{"formula": "Al2GaP3", "sg": "Cmc21, no. 36", "case": "Cmc21 site ordering, fraction of unlike pairs = 44%", "xc": "GFN1-xTB (tight binding)", "energy relative to the Cm ordering [meV per atom]": 1.686}
{"formula": "GeSiN2O", "sg": "P1, no. 1", "case": "P1 site ordering, fraction of unlike pairs = 62%", "xc": "PW91", "remark": "doubtful: it includes the strain energy of another functional's geometry", "energy relative to the Cm ordering [meV per atom]": -5.071}
{"formula": "ordered Ta0.5Nb0.5C", "sg": "C2/m, no. 12", "case": "ordered, space group C2/m", "xc": "r2SCAN+SOC", "remark": "doubtful: it includes the strain energy of another functional's geometry", "energy relative to the Cm ordering [meV per atom]": 0.358}
{"formula": "ordered CdS0.5Se0.5", "sg": "Pmn21, no. 31", "xc": "DFT-r2SCAN", "energy relative to the Cm ordering [meV per atom]": -0.778}
{"formula": "ordered In0.75Al0.25P0.75As0.25", "sg": "P1, no. 1", "xc": "DFT-PBEsol", "energy relative to the Cm ordering [meV per atom]": 0.635}
{"formula": "In5NP3As", "sg": "Cc, no. 9", "case": "Cc site ordering, fraction of unlike pairs = 47%", "xc": "DFT-HSE06", "remark": "doubtful: it includes the strain energy of another functional's geometry", "energy relative to the Cm ordering [meV per atom]": 0.439}